First-principles data

According to GGA-PBE, the (112̄0) face of rhombohedral Co₂PtNi₂ (R3m, rhombohedral) (5.1-Å-thick slab) has a N(E) within ~0.2 eV of EF of 1.333 states/eV per atom, a spin polarisation near the Fermi level of -79.51 % and a largest atomic spin magnetic moment of 1.953 Bohr magnetons.

According to GGA-PBEsol, monoclinic Mg₄Zn₂S₃Te₃ (Cm, monoclinic) (remark: doubtful) has a static relative permittivity of 8.9.

According to GGA-PBEsol, the (001) surface of TiMo2 (Fmmm) (19.7 Å film) has a ⟨dNN⟩ of 2.642 Å, a slab thickness between the outermost nuclei of 17.37 Å and a minimum interatomic distance of 2.614 Å.

At the PBE+D3(BJ) level, a neutral Ga-on-In antisite (next to 1 In and 3 Se) in In2Ga2S3Se (P3m1) (under +1.5% of biaxial strain in the (0001) plane, 32-atom cell, from the pure elements) shows an energy of formation of -0.26 eV.

At the GGA-PBE level, triclinic TaNb₂VO₈ (P1̄, triclinic) shows a magnetization M of 0.29 μ_B/atom.

According to GGA-PBE, the neutral V_Al defect in trigonal In₂AlNP₂ (P3m1, trigonal) (vs. pure elements, 24 atoms/cell) (remark: doubtful: it includes the strain energy of another functional's geometry) has an energy of formation of 2.25 eV.

According to GGA-PBE, PdNiSeTe (P3m1) has a lowest ω_opt(Γ) (< 0 if imaginary) of 76.27 cm⁻¹.

At the optB88-vdW level, a neutral Ge-on-Sn antisite in SnGeO4 (Cmmm) (24-atom cell) shows a computed maximum bandgap in the neighbourhood of the Fermi energy of 0.689 eV and a computed electronic gap between occupied and empty levels of 0.689 eV.